{"formula": "Pt4ZnCd2Al intermetallic", "sg": "Fmm2, No. 42", "xc": "LDA", "remark": "doubtful: it includes the strain energy of another functional's geometry", "energy relative to the composition-weighted average of Pt4Zn3Al and Pt4Cd3Al in their I4/mmm forms [meV/atom]": 46.41}